DFT results

According to DFT-PBEsol, the neutral point defect V_Na in Ag1 Na1 Se4 Y2 in #10 (32-atom cell, from the pure elements) has a ΔEf of 2.72 eV.